First-principles data

| Formula | Space group | System | Functional | Remark | Magnetization M [μB/atom] |
|---|---|---|---|---|---|
| trigonal Mn2RuC6P6 | No. 162 | - | HSE06 | - | 0.00 |
| PdCoSn | P4/nmm | - | LDA | - | 0.28 |
| tetragonal Fe5Te4 | No. 87 | - | MVS | - | 1.56 |
| tetragonal ZnCoSe2 | No. 115 | - | r²SCAN+SOC | not the ground state | 0.74 |
| tetragonal Na2MnSiSe4 | No. 81 | - | PBEsol | - | 0.00 |
| rhombohedral RbTmO2 | No. 166 | - | OFR2 | - | 0.50 |
| tetragonal YFeSn | No. 129 | using the YFeGe cell parameters | PBEsol | - | 0.16 |
| Rb3NiO2 | P42/mnm | +2.25% uniaxial strain along [110] | r²SCAN-L | - | 0.17 |
| IrCr2SbO8 | Cmmm | +0.75% uniaxial strain along [001] | HSE06 | doubtful | 0.33 |
| tetragonal Ta3Nb4Fe | No. 123 | FM ordering | mBEEF | - | 0.08 |
| trigonal KLiMnCl6 | No. 149 | - | HSE06 | - | 0.33 |
| tetragonal Co5Ir | No. 123 | - | SCAN | - | 1.49 |